We ran r2SCAN on HSE06 geometries on the As_Si–V_Si center in diamond cubic Si (charge 0, spin 1/2, about Cs symmetry, nucleus: Si with 3 Si at 2.36 to 2.49 Å, 3.66 Å from the atom with the most spin, mean of 2 alike) (remark: the isotropic part lacks core polarization) and found that its ²⁹Si isotropic hyperfine coupling constant is -33.9 MHz and its ²⁹Si anisotropic hyperfine parameter b (with A∥ = a + 2b) is -1.86 MHz.
When Ti on Si's site in 4H-SiC (P63mc) (4H polytype, charge -1, spin 1/2, on the quasi-cubic site of Si, about C1 symmetry, nucleus: Si with 4 C at 1.84 to 1.90 Å, 3.18 Å from the atom with the most spin, the lower in isotropic coupling's size of 2 such) is calculated with DD-PBE0 on HSE06 geometries (remark: not fully relaxed; sensitive to the k-mesh; the isotropic part lacks core polarization), the ²⁹Si isotropic hyperfine coupling constant is -26.4 MHz and the ²⁹Si anisotropic hyperfine parameter b (with A∥ = a + 2b) is -1.02 MHz.
When the P_Si–V_Si center in α-quartz SiO₂ (charge 0, spin 1/2, about C1 symmetry, nucleus: Si with 4 O at 1.60 to 1.61 Å, 4.16 Å from the atom with the most spin) is calculated with HSE (remark: the isotropic part lacks core polarization), the ²⁹Si isotropic hyperfine coupling constant is -0.66 MHz and the ²⁹Si anisotropic hyperfine parameter b (with A∥ = a + 2b) is -0.25 MHz.
We ran r2SCAN on HSE06 geometries on Ti_Si in β-Si₃N₄ (charge -2, spin 1, about Cs symmetry, nucleus: Si with 4 N at 1.67 to 1.76 Å, 3.32 Å from the atom with the most spin, mean of 2 alike) (remark: the isotropic part lacks core polarization) and found that its ²⁹Si isotropic hyperfine coupling constant is -16.3 MHz and its ²⁹Si anisotropic hyperfine parameter b (with A∥ = a + 2b) is -0.50 MHz.